DFT results

[r2SCAN on r2SCAN+rVV10 geometries] a-SiO2 functionalized with OH at 4.1 groups/nm², C atom (in C5H13O2Si; bonded to 3 H and C) of the adsorbed product of the step O-H* + Si(nPr)(OMe)3 → O-Si(nPr)(OMe)2* + MeOH, at a coverage of 0.69/nm² (remark: one small patch, and a learned potential made the glass; the surface is metastable, as it has a lower form; the product may have lower forms): net Bader charge of the carbon atom in the ground state = 0.01 e, Bader charge on core-ionised C, counting the hole's positive charge = -1.09 e, number of electrons gained by the adsorbate on core-hole formation from Bader analysis, which overestimates the charge transfer = 0.05